Calculations on the strontium iridium oxide Sr₆IrO [P3̄1m] (+0.8% [0001] uniaxial strain) with PET-OMAD-S (machine-learned potential) yield a volume of 39 Å³/atom.

Calculations on the magnesium mercury platinum silicide MgHgPt₃Si [R3m] with r2SCAN+D3(BJ) yield a calculated band gap of 0.0 eV.

Calculations on La₂PdHgSb₂O₂ [P4̄m2] with r2SCAN meta-GGA yield a density of states within about 0.2 eV of the Fermi level of 0.301 states/eV per atom.

Calculations on Sn₃Cd₄S₃Se₄ [R3m] with r2SCAN meta-GGA (remark: doubtful: it includes the strain energy of another functional's geometry) yield a formation energy of -0.5 eV/atom.

With PBE0@PBE, we obtain for the cadmium zinc sulfide CdZnS₂ [P3m1] (-2% biaxial strain parallel to (0001)) a calculated band gap of 3.1 eV.

Calculations on a nanosheet of nickel chloride NiCl₂ with DFT-LDA yield an electron affinity of 5.7 eV.

Calculations on fergusonite GdNbO₄ (+2% [010] uniaxial strain, lateral dimensions fixed) with PBE0 yield a magnetic moment of 1.2 μB/atom.

With rVV10, we obtain for S₂As₂O₉ [P2₁/c] (pressure: 1.5 GPa) a lowest optical phonon at the zone centre (negative if imaginary) of 31.22 cm⁻¹.

With r2SCAN meta-GGA, we obtain for GaAl₅As₄Sb₂ [P3m1] (remark: doubtful: the gap is so narrow that the bands may be inverted) a hole mass (harmonic mean over directions) of 0.259 m_e.

With HSE12s, we obtain for intermetallic Hf₂CoAl₄ [Cm] a density of states within about 0.2 eV of the Fermi level of 0.359 states/eV per atom.

Calculations on Zn4NiAgGa2 [P4/mmm] with DFT (PBEsol) (remark: without LO-TO splitting) yield a highest zone-center phonon of 236 cm-1.

With HSE06 hybrid DFT, we obtain for La₄Ge₂SSe [Cmmm] (remark: without LO-TO splitting) a highest zone-center phonon of 215 cm-1.